First-principles data

With HSE06, we obtain for the (11-20) surface of ScAlN2 [R3m] (6.6 Å film) a theoretical minimum direct energy gap of 2.984 eV.
With HSE06@PBE, we obtain for the (100) surface of B3N2P [Imm2] (8.3 Å film) a theoretical minimum direct energy gap of 2.952 eV.